WNi$_3$ (P6$_3$/mmc) by PBEsol → electron-phonon resistivity at 300 K 35.5 μΩ-cm
Y$_2$NS (P6$_3$/mmc), with the lattice vectors of Sc$_2$NS by PBEsol → electron-phonon resistivity at 300 K 14.1 μΩ-cm
CaYPt$_2$ (Fm$\bar{3}$m) by r²SCAN → electron-phonon resistivity at 300 K 6.6 μΩ-cm
Ta$_2$VN$_3$ (P6$_3$/mmc) by PBEsol → electron-phonon resistivity at 300 K 41.4 μΩ-cm
Hf$_3$Cu (P4/mmm), with the lattice vectors of Hf$_3$Pd by r²SCAN → electron-phonon resistivity at 300 K 60.8 μΩ-cm
CuGeP$_2$ (I$\bar{4}$2d) by r²SCAN → electron-phonon resistivity at 300 K 31.3 μΩ-cm
Zr$_3$Nb$_3$Ir$_2$ (R32), with the lattice vectors of Ti$_3$Nb$_3$Ir$_2$ by r²SCAN → electron-phonon resistivity at 300 K 26.7 μΩ-cm
TaNbCN (Pmm2), with the lattice vectors of TaWCN by PBEsol → electron-phonon resistivity at 300 K 16.9 μΩ-cm